Nb (Im3̄m, no. 229), unsupported (110) film with a thickness of 0.47 nm, made, 2 monolayers | RPBE on rescaled r²SCAN geometries (remark: not checked against measurements) | energy per atom relative to the bulk crystal at 0 K 0.957 eV per atom | energy relative to bulk, normalised to the nominal surface area (T = 0 K) 1.94 J/m^2
interstitial O in amorphous InGaZnO4 (cooled at 3 K/ps), at a site where it rests at charge 0 as a peroxide ion, with O bonded to Ga at 1.89 Å, Zn at 2.01 Å, Ga at 2.27 Å, and O bonded to Ga at 1.96 Å, Zn at 2.26 Å | HSE06 hybrid DFT (remark: a learned potential made the glass; not checked against measurements, and a related check on crystals missed; a single hole may be bound too weakly; one site in one model) | acceptor level (−1/0) below Ec 1.01 eV | double acceptor level (−2/−1) below Ec 0.94 eV | acceptor level (−1/0) above Ev 1.57 eV | double acceptor level (−2/−1) above Ev 1.64 eV
c-BN, C dopant on a N site (C_N), μi = μi(pure element) for every species | rev-vdW-DF2 with HSE06 band edges (remark: not checked against measurements) | defect formation energy at mid-gap 3.10 eV | most stable charge state with the Fermi level at midgap -1 e
one Zr adatom on free-standing 1L 1H-MoS₂ with one substitutional Nb (Nb_Mo) | RPBE on r²SCAN+rVV10 geometries (remark: the same calculation in r2SCAN+rVV10 missed its lab check; a lower state that displaces an atom of the sheet isn't counted) | E_bind at the most favourable binding site, free-atom reference, positive when bound 3.90 eV | energy change from an adatom on the pristine sheet to the most stable site -1.38 eV
reaction Ta(CO)* → Ta* + CO* on N-terminated ε-TaN(10-11) | RPBE//rev-vdW-DF2 (remark: the top lies below the separated reactants or products) | ETS − EIS, with the adsorbed reactant as initial state 0.72 eV
isolated neutral Tc–Hf diatomic system, lowest-lying state found, central collision (b = 0), energy in the centre-of-mass frame | scalar-relativistic MP2 (remark: not checked against measurements; lacks spin-orbit coupling, which matters here; less sure, as one determinant describes the pair poorly; far from CCSD(T), as second order isn't enough) | turning-point distance for a collision energy of 1 eV 1.586 Å | turning-point distance for a collision energy of 3 eV 1.552 Å | turning-point distance for a collision energy of 10 eV 1.471 Å | turning-point distance for a collision energy of 30 eV 1.334 Å
N vacancy near the interface of SiO₂ on Si₃N₄, a-Si₃N₄, 0.7 Å from interface 1, 3-Si-bonded site, EF at a-Si₃N₄ VBM, chemical potential from the N₂ molecule | HISS (remark: one site in one model; the defect moves or rebonds away from this site; not checked against measurements) | formation energy (q = +1) 0.99 eV
Ga₂O₃ with an amorphous structure, H atom (of a hydroxyl; nearest O at 1.008 and 1.52 Å; its O has Ga at 1.85 Å (which has 4 O), Ga at 1.94 Å (5 O)) at interstitial H (charge +1; as a hydroxyl; nearest metals Ga at 2.2 Å, Ga at 2.3 Å, Ga at 2.6 Å, Ga at 2.9 Å and Ga at 2.9 Å) | HSE06 on r²SCAN geometries (remark: such values missed their lab check, which had only other elements; a learned potential made the glass; includes a lasting rearrangement of the glass) | quadrupolar coupling C_Q(²H) 0.173 MHz | asymmetry parameter η of the electric field gradient tensor 0.10
B1 MgO, Cr in an interstitial position (Crᵢ) | HSE06 hybrid DFT (remark: a lower state may be missing; less sure for a partly filled d or f shell; the host's gap may be too narrow; the guest may have taken a host atom's site; this method missed its lab check) | triple donor level (+2/+3) above Ev 2.80 eV | triple donor level (+2/+3) below Ec 3.74 eV
zincblende SiGe, H-Ga pair (Hᵢ–Ga_Si), an ordered alloy, charge 0, atom: Ga with 1 H at 1.70 Å and 3 Ge at 2.39 to 2.41 Å, part of the defect | r²SCAN ΔSCF (remark: such values missed their lab check, which had only other elements; one k-point can split like atoms by about 0.3 eV) | Ga 2p core-level binding energy shift relative to substitutional Ga on the Si site in charge state -1 0.84 eV | initial-state component of the Ga 2p XPS chemical shift, referenced to gallium substituting for silicon in the -1 charge state 0.77 eV | final-state screening term in ΔEB(Ga 2p) relative to Ga_Si(q = -1) 0.07 eV
NbN (P6̄m2, no. 187), W hopping between interstitial positions | r2SCAN meta-GGA (remark: not checked against measurements; a lower path may be missing) | migration energy along [001] 2.28 eV | migration barrier in all three dimensions 2.59 eV | solution energy at the highest saddle point, relative to bulk W 14.78 eV
vapor-phase SnCl(NH₂) splitting into neutral SnCl and NH₂ fragments | r²SCAN-D4//ωB97X-D3(BJ) (remark: not checked against measurements) | energy required to break the bond at T = 0 K 3.15 eV
reaction 3 Rh(Me-amd)(CO)2(g) + 4/3 Si3H8(g) → Rh3Si4(s) + 3/2 CH3CHNCH3(g) + 3/2 CH3NCCH2(g) + 3 HCN(g) + 6 CO(g) + 25/3 H2(g), Me-amd: N,N'-dimethylacetamidinate | ωB97M(2) with measured sublimation enthalpies and rev-vdW-DF2's formation energy of the solid (remark: the same calculation in ωB97M-V missed its lab check) | 298 K reaction enthalpy 2.34 eV
scission of RhF₅* into RhF₄* and F* on Si-terminated MnP-type RhSi(011) (cell axes ordered b < a < c) | optB88-vdW//rev-vdW-DF2 (remark: this method puts whole depositions too far uphill) | surface reaction energy ΔE, each adsorbate in its own cell -2.30 eV
N/PtAl₂(110) (fluorite structure, 1 adatom/cell), periodic surface cell of 148 Å² | r2SCAN meta-GGA | mean Al-N bond length between added atoms and substrate 1.75 Å | mean Pt-N bond length between added atoms and substrate 2.37 Å
amorphous In-Ga-Zn-O (In:Ga:Zn = 1:2:1), O atom (bonded to 2 Ga and 1 Zn; 3.14 Å from the defect) at an O vacancy (charge 0; the missing O was bonded to 3 Ga; nearest metals Ga at 1.5 Å, Ga at 1.7 Å, Ga at 2.6 Å, Ga at 3.4 Å and Zn at 3.4 Å) | LAK on r²SCAN geometries (remark: such values missed their lab check; a learned potential made the glass) | ¹⁷O quadrupolar coupling constant C_Q -4.37 MHz
bromellite (BeO), Li dopant on a Be site (Li_Be), charge-state-specific ground-state geometry | HSE06 hybrid DFT (remark: not checked against measurements) | change in charged-state formation energy at EF = VBM, q = -1, hydrostatic ΔV/V = -1.5% 110 meV | change in charged-state formation energy at EF = VBM, q = -1, hydrostatic ΔV/V = +1.5% -110 meV | change in defect formation energy at -2% biaxial strain in the (001) plane for charge state -1, with the Fermi level at the VBM 237 meV | change in defect formation energy at +2% biaxial strain in the (001) plane for charge state -1, with the Fermi level at the VBM -365 meV | formation energy at -1% strain under [100] uniaxial stress relative to the unstrained crystal, charge state -1, energetically most favourable orientation, Fermi level at the valence band maximum 51 meV | formation energy at +1% strain under [100] uniaxial stress relative to the unstrained crystal, charge state -1, energetically most favourable orientation, Fermi level at the valence band maximum -70 meV
Ir(111)-(2×2) with 0.25 ML of O in fcc sites, surface Ir atom (bonded to 9 Ir, and to Cl and Ta of the adsorbate; 1.2 Å below the adsorbate-free surface's top heavy atom) beside reacted TaCl5 (split into Cl4Ta (on Ir and O) and Cl (on Ir)), surface coverage 0.98 nm⁻² | r²SCAN ΔSCF on r²SCAN+rVV10 geometries (remark: its lab check passed, but had no case like this; other products may be lower) | Ir 4f7/2 binding energy (referenced to the Fermi level, calibrated to one measured line) 60.65 eV | binding energy offset of the iridium 4f7/2 photoemission peak from the substrate's own peak -0.16 eV | Ir 4f7/2 CLS in the initial-state approximation, relative to the substrate peak -0.21 eV | core-hole screening contribution to the Ir 4f7/2 BE shift relative to the substrate signal 0.05 eV
gaseous Pd(PF3)2, name: bis(trifluorophosphine)palladium | ωB97X-D3(BJ) | Pd–P distance (center to ligand) 2.213 Å | P–Pd–P angle 142 °
reaction MoH2(cyclo[C(CH2CH2)CHCHCHCH])(EtCp)* → MoH2(EtCp)* + cyclo[C(CH2CH2)CHCHCHCH]* on Mo(110) | RPBE//rev-vdW-DF2 | ETS − EIS, with the adsorbed reactant as initial state 0.38 eV
wurtzite ZnO with Mg on 50% of the cation sites, (0001) film at +1% biaxial strain, one quasi-random Zn24Mg24O48 cell, uniform polarization reversal through the layered hexagonal structure | r2SCAN meta-GGA | half of the polarisation reversal 2P_s along the c-axis 75.8 μC cm⁻²
wurtzite ZnO (P6₃mc, no. 186), Li-N pair (Liᵢ–N_O), charge 0, atom: Zn with 3 O at 1.94 to 2.04 Å, 1 N at 1.96 Å and 1 Li at 2.40 Å, 2.0 Å from the defect | r2SCAN meta-GGA | net Bader charge on Zn in the ground state 1.18 e | Bader charge difference Δq of Zn (defective minus pristine crystal) -0.09 e
amorphous SiO2 with 4.1 OH per nm², reaction O-H* + MoO2Cl2 → O-MoO2Cl* + HCl at a full inhibitor layer of tris(dimethylamino)(methyl)silane (bound by SiMe(NMe2)3 + H* → SiC5H15N2* + C2H7N; 1.4 per nm²), 1.45 nm² cell | optB88-vdW//r²SCAN+rVV10 (remark: not checked against measurements; one patch of a glass that a learned potential made; the slab has a lower form) | apparent barrier (transition state vs. separated reactants) -0.04 eV | activation energy from the adsorbed state 0.69 eV | energy of the adsorbed products relative to the separated reactants -0.13 eV | overall reaction energy, separated reactants to separated products -0.01 eV
wurtzite AlN (P6₃mc, no. 186), Ti-C pair (Ti_Al–C_N), charge-state-specific ground-state geometry | HSE06 hybrid DFT (remark: its two charges lie on unlike sites or axes; not checked against measurements) | Fermi level above EV at which the stable charge state changes between 0 and -1, for a hydrostatic volume change of -1.5% 4.749 eV | Fermi level above EV at which the stable charge state changes between 0 and -1, for a hydrostatic volume change of +1.5% 4.630 eV | ε(0/-1) − E_VBM at -2% biaxial (001) strain 4.918 eV | ε(0/-1) − E_VBM at +2% biaxial (001) strain 4.406 eV | thermodynamic transition level (0/-1) relative to the valence band maximum, uniaxial stress along [100] giving -1% strain, energetically preferred orientation 4.730 eV | thermodynamic transition level (0/-1) relative to the valence band maximum, uniaxial stress along [100] giving +1% strain, energetically preferred orientation 4.625 eV
[Al(C₂H₅O₇P₂)(H₂O)₄] in water, octahedral, singlet, ligand bound by 2 phosphoryl O, protonated at alcohol O and phosphoryl O; ligand, in any protonation state: 1-hydroxyethane-1,1-diphosphonate | B3LYP-D4/C-PCM with no outer waters | shortest bond length from Al to the ligand's phosphoryl O 1.831 Å | longest bond length from Al to the ligand's phosphoryl O 1.863 Å | shortest Al–OH2 bond length 1.922 Å | max. aluminum–water bond length r(Al–Ow) 1.954 Å
dissociative electron attachment to gas-phase Co(OH)₂ producing Co(OH)⁻ and OH | ωB97M-V//ωB97X-D3(BJ) (remark: not checked against measurements) | thermodynamic threshold energy at 0 K 3.17 eV
h-BN-like Al₀.₇₅Sc₀.₂₅N with 18.8% Si and 6.25% compensating vacancies on the cation sublattice, constrained to be planar, σ = 0, single SQS configuration, Al₂₄Sc₁₂Si₉N₄₈ | DFT-LDA (remark: not checked against measurements) | ΔE relative to wurtzite 84.2 meV per formula unit
the gas-phase dissociative ionization e⁻ + mmp → CH3OCH2C(O)CH3 + CH3⁺ + 2 e⁻, parent molecule: 1-methoxy-2-methyl-2-propoxyl radical | B2GP-PLYP-D3(BJ)//ωB97X-D3(BJ) (remark: not checked against measurements) | thermodynamic threshold energy at 0 K 9.85 eV
hydroxylated monoclinic HfO₂(1̄11) surface (2.3 terminal OH/nm², 2.3 bridging OH/nm²), C atom (in C12H30HfN3; bonded to 2 H, N, C and Hf) of the adsorbed product of the step O-H* + Hf(NEt2)4 → O-Hf(NEt2)3* + HNEt2, surface coverage 0.76 nm⁻² | PBEsol ΔSCF on r²SCAN+rVV10 geometries (remark: its lab check passed, but had no case like this; the product may have lower forms) | C 1s XPS binding energy referred to the vacuum level of the surface before adsorption and calibrated to a single measured peak 290.66 eV
NiAl (Pm3̄m, no. 221), defect pair formed by two off-centre O-on-Ni substitutionals, CsCl prototype, supercell of 108 sites, solute-solute distance 4.14 Å, ideal site distance 4.96 Å, 1 shared host neighbour, 4 Al and 1 Ni adjacent to each O | r2SCAN meta-GGA | change in relaxation volume upon pair formation 0.1 Å³ | maximum host-atom displacement 0.30 Å | partial charge on oxygen from Bader analysis -1.71 e | nearest O–Al separation 1.95 Å | off-centre shift of oxygen relative to its lattice site 1.18 Å
reaction [CeCl(H₂O)₇]³⁺ ⇌ [CeCl(OH)(H₂O)₆]²⁺ + H⁺ in aqueous solution | ωB97M-V/SMD//B3LYP-D4 with no outer waters and a literature proton hydration energy (remark: this method missed its lab check; the method's mean absolute error on like measurements is 4.1 log units) | ionisation constant pKa at 25 °C -9.3 | standard reaction Gibbs energy at 25 °C -52.9 kJ/mol
single H substituting for one O in amorphous In–Ga oxide of composition In:Ga = 1:2, charge: 0, H–Ga bond: 1.63 Å, H–In bond: 2.06 Å, nearest O to H: 2.64 Å | r2SCAN meta-GGA (remark: a learned potential made the glass) | Bader net charge on hydrogen -0.47 e